{"compound": "amorphous InGaZnO4", "system": "metal atom (of those within 4 Å) whose 1s level changes most at an O vacancy (charge +2)", "method": "r2SCAN", "remark": "such values missed their lab check; a learned potential made the glass; some sites include a lasting rearrangement of the glass", "size of the quadrupole coupling C_Q of ⁷¹Ga (mean over 11 sites where that is Ga) [MHz]": 31.6, "size of the quadrupole coupling C_Q of ⁷¹Ga (lowest of 11 sites where that is Ga) [MHz]": 10.5, "size of the quadrupole coupling C_Q of ⁷¹Ga (highest of 11 sites where that is Ga) [MHz]": 66.3, "scatter (1σ) of the size of the quadrupole coupling C_Q of ⁷¹Ga (over 11 sites where that is Ga) [MHz]": 21.2}